GaZn₅Mn₂ [Pbam, no. 55]
functional: BLYP
density of states within about 0.4 eV of the Fermi energy: 0.469 states/eV per atom
spin polarization near E_F: -18.79 %
maximum spin magnetic moment on a single atom: 2.910 μ_B

ZrNb2Si2C5 [P3m1], P3m1 order with 30% unlike pairs
functional: PBEsol
density of states within about 0.4 eV of the Fermi energy: 0.313 states/eV per atom
ΔE relative to the P3m1 ordered structure (20% unlike pairs): 22.34 meV per atom

Ir₃SiO₈ [Immm, no. 71], on the lattice of Ir3RuO8
functional: LDA
density of states within about 0.4 eV of the Fermi energy: 0.429 states/eV per atom

Co₈MoWTi₂ [P3m1, no. 156]
functional: r²SCAN
remark: doubtful
density of states within about 0.4 eV of the Fermi energy: 1.083 states/eV per atom
spin polarization near E_F: -32.51 %
maximum spin magnetic moment on a single atom: 1.651 μ_B

TaW3S3Se5 [P3m1]
functional: rev-vdW-DF2
density of states within about 0.4 eV of the Fermi energy: 0.224 states/eV per atom

Ni₂Cu₂TeO₆ [C2/m, no. 12]
functional: r²SCAN
density of states within about 0.4 eV of the Fermi energy: 0.197 states/eV per atom
spin polarization near E_F: 50.90 %
maximum spin magnetic moment on a single atom: 1.592 μ_B

Ni₂Sc₇Te₂ [Imm2, no. 44], +3% uniaxial strain along [100], other dimensions held
functional: HSE06
density of states within about 0.4 eV of the Fermi energy: 0.606 states/eV per atom
strain energy per atom: 7.960 meV per atom
uniaxial stress (tension positive): 3.794 GPa

Pt₂HfNbS₈ [C2/m, no. 12]
functional: rev-vdW-DF2
density of states within about 0.4 eV of the Fermi energy: 0.244 states/eV per atom

Al₅Ni₂PtCo₂ [P4/mmm, no. 123]
functional: mBEEF
density of states within about 0.4 eV of the Fermi energy: 0.422 states/eV per atom

Au₂Co₂Ti₃Hf [Cm, no. 8], at 15 GPa
functional: WC
density of states within about 0.4 eV of the Fermi energy: 0.839 states/eV per atom

Mn2Co3Pt4Ni3 [P2/m], +1.5% biaxial strain in the (001) plane
functional: PBEsol
density of states within about 0.4 eV of the Fermi energy: 1.301 states/eV per atom
spin polarization near E_F: -20.80 %
maximum spin magnetic moment on a single atom: 3.242 μ_B
strain energy per atom: 3.890 meV per atom
avg. in-plane stress (+ = tension): 3.418 GPa

AuBF5 [P4/n]
functional: rVV10
remark: doubtful: differences from other cells or methods may come from unequal k-meshes, smearings or other settings
density of states within about 0.4 eV of the Fermi energy: 0.198 states/eV per atom

GaAlPd₅Ca [Cmmm, no. 65]
functional: OFR2
density of states within about 0.4 eV of the Fermi energy: 0.341 states/eV per atom

ReWMoNbSe₈ [Pmm2, no. 25], +1.5% biaxial strain in the (010) plane
functional: r2SCAN+D3(BJ)
density of states within about 0.4 eV of the Fermi energy: 0.387 states/eV per atom
strain energy per atom: 5.793 meV per atom
avg. in-plane stress (+ = tension): 3.001 GPa

Pt₅Se₆Te₄ [P-3m1, no. 164]
functional: SOGGA
density of states within about 0.4 eV of the Fermi energy: 0.377 states/eV per atom

ZrPt₃TeSe₇ [P3m1, no. 156], at 1.5 GPa
functional: GFN1-xTB (tight binding)
remark: doubtful: it relaxed to a cell whose proportions differ from the given one's by over 8%
density of states within about 0.4 eV of the Fermi energy: 0.691 states/eV per atom

WVO₅ [C2/c, no. 15]
functional: HSE06
density of states within about 0.4 eV of the Fermi energy: 0.319 states/eV per atom

CrMo₂WC₄ [Imm2, no. 44], Imm2 order with 67% unlike pairs
functional: PBEsol
density of states within about 0.4 eV of the Fermi energy: 0.259 states/eV per atom
ΔE vs. Amm2 order: -0.484 meV per atom

Sn₂NbTaZrHf [C2, no. 5]
functional: HSE06
density of states within about 0.4 eV of the Fermi energy: 0.412 states/eV per atom

CrNbMo₂W₂C₆ [Cm, no. 8], -1.2% biaxial strain in the (001) plane
functional: HISS
density of states within about 0.4 eV of the Fermi energy: 0.214 states/eV per atom
strain energy per atom: 8.109 meV per atom
avg. in-plane stress (+ = tension): -10.90 GPa

InAg₂SeS₂ [Cc, no. 9], +2% biaxial strain in the (001) plane
functional: PBEsol
remark: doubtful: the average over energy may be far from the value at the Fermi level itself, and can even change the other way
density of states within about 0.4 eV of the Fermi energy: 0.461 states/eV per atom

Cu₃PtY₂La₂ [Cm, no. 8]
functional: BEEF-vdW
density of states within about 0.4 eV of the Fermi energy: 0.914 states/eV per atom

NiMnSrSi₂ [C2, no. 5], on the lattice of SrMnNiGe2
functional: HSE06
density of states within about 0.4 eV of the Fermi energy: 0.375 states/eV per atom
spin polarization near E_F: 5.57 %
maximum spin magnetic moment on a single atom: 3.633 μ_B

Ni₂TeSe₃ [R-3m, no. 166]
functional: r2SCAN+D3(BJ)
density of states within about 0.4 eV of the Fermi energy: 0.504 states/eV per atom

NiAg₉Ta₂ [P4/mmm, no. 123]
functional: PBEsol+SOC
remark: doubtful
density of states within about 0.4 eV of the Fermi energy: 1.160 states/eV per atom

Li2WF6 [P-31c]
functional: r²SCAN
remark: doubtful: the average over energy may be far from the value at the Fermi level itself, and can even change the other way
density of states within about 0.4 eV of the Fermi energy: 0.903 states/eV per atom

Pt₄HfSe₇Te₃ [P3m1, no. 156]
functional: LDA
density of states within about 0.4 eV of the Fermi energy: 0.306 states/eV per atom

GeSi₉C₂ [P3m1, no. 156]
functional: HSE06
density of states within about 0.4 eV of the Fermi energy: 0.067 states/eV per atom

Pt₂Sn₂TaTe₁₀ [C2/m, no. 12]
functional: rev-vdW-DF2
density of states within about 0.4 eV of the Fermi energy: 0.517 states/eV per atom

Ni₇Pt₅ [Cm, no. 8]
functional: PBEsol
density of states within about 0.4 eV of the Fermi energy: 1.540 states/eV per atom
spin polarization near E_F: -40.57 %
maximum spin magnetic moment on a single atom: 0.725 μ_B

Cu₂Ag₂O₃ [I4₁/amd, no. 141]
functional: PBEsol
remark: doubtful
density of states within about 0.4 eV of the Fermi energy: 0.438 states/eV per atom
maximum spin magnetic moment on a single atom: 0.090 μ_B

Tl₄SiC₄ [P6₃mc, no. 186]
functional: LAK
density of states within about 0.4 eV of the Fermi energy: 0.167 states/eV per atom